Computed values

Compound & Symmetry & System & Theory & Result \\
\hline
cadmium zinc tungsten oxide CdZnW$_2$O$_8$ & P2 & +1.2% uniaxial deformation along [100] & PET-MAD-S 1.6 (machine-learned potential) & energy relative to the unstrained cell 0.687 meV/atom; uniaxial stress, positive in tension 1.594 GPa \\
magnesium metasilicate & C2/m & +1.5% uniaxial deformation along [010] & rigid-ion Morse (force field) & energy relative to the unstrained cell 2.026 meV/atom; uniaxial stress, positive in tension 4.226 GPa \\
RuOS & Pmn2$_1$ & (001)-plane biaxial strain: +0.8% & PBEsol & energy relative to the unstrained cell 1.728 meV/atom; mean in-plane stress, positive in tension 3.080 GPa \\
cubic perovskite lanthanum aluminate & - & -0.8% uniaxial deformation along [111] & SCAN & energy relative to the unstrained cell 0.739 meV/atom; uniaxial stress, positive in tension -3.257 GPa \\
Fe2GaN3 & Imm2 & -1.2% biaxial strain in the (100) plane & SevenNet-0 (machine-learned potential) & energy relative to the unstrained cell 1.164 meV/atom; mean in-plane stress, positive in tension -1.530 GPa \\
Co-Pd compound CoPd & P$\bar{6}$m2 & +1.2% uniaxial deformation along [11$\bar{2}$0] & PET-OMat-S (machine-learned potential) & energy relative to the unstrained cell 1.109 meV/atom; uniaxial stress, positive in tension 2.223 GPa \\
ordered W$_{0.5}$Mo$_{0.5}$ & P2/m & (001)-plane biaxial strain: +1% & PET-OMAD-S (machine-learned potential) & energy relative to the unstrained cell 4.012 meV/atom; mean in-plane stress, positive in tension 4.092 GPa \\
w-BN & P63mc & +1% biaxial strain in the (0001) plane & PBE+D3(BJ) & energy relative to the unstrained cell 3.830 meV/atom; mean in-plane stress, positive in tension 10.19 GPa \\
barium gallium tantalum oxide Ba$_2$GaTaO$_6$ & P4/mmm & (100) in-plane biaxial strain of +2.4%, no out-of-plane cell relaxation & PBE+rVV10L & energy relative to the unstrained cell 14.34 meV/atom; mean in-plane stress, positive in tension 7.017 GPa \\
La$_2$OSe$_2$ & P2$_1$/c & (001) in-plane biaxial strain of +1.6%, no out-of-plane cell relaxation & PBEsol & energy relative to the unstrained cell 6.036 meV/atom; mean in-plane stress, positive in tension 2.531 GPa \\
Sr2HfTiO6 & Pmm2 & +3% biaxial strain in the (001) plane & MACE-MPA-0 (machine-learned potential) & energy relative to the unstrained cell 23.23 meV/atom; mean in-plane stress, positive in tension 8.855 GPa \\
copper indium aluminum oxide CuIn$_2$Al$_3$O$_8$ & Cm & (001) in-plane biaxial strain of -1.5%, no out-of-plane cell relaxation & MACE-MPA-0 (machine-learned potential) & energy relative to the unstrained cell 5.947 meV/atom; mean in-plane stress, positive in tension -5.783 GPa \\
tellurium dioxide & P4$_3$2$_1$2 & (001)-plane biaxial strain: +1.6% & PET-OMat-S (machine-learned potential) & energy relative to the unstrained cell 1.618 meV/atom; mean in-plane stress, positive in tension 0.956 GPa \\
Hf3ZrO8 & Pmm2 & +2.4% biaxial strain in the (100) plane, other dimensions held & MACE-MPA-0 (machine-learned potential) & energy relative to the unstrained cell 13.25 meV/atom; mean in-plane stress, positive in tension 7.228 GPa \\
barium hafnium zirconium phosphide Ba$_2$HfZrP$_4$ & P4mm & (001) in-plane biaxial strain of +2%, no out-of-plane cell relaxation & PET-OMAD-S (machine-learned potential) & energy relative to the unstrained cell 10.34 meV/atom; mean in-plane stress, positive in tension 2.883 GPa \\
barium lead niobium oxide BaPbNb$_2$O$_6$ & P4mm & (001)-plane biaxial strain: +1% & CHGNet 0.3.0 (machine-learned potential) & energy relative to the unstrained cell 1.735 meV/atom; mean in-plane stress, positive in tension 2.137 GPa \\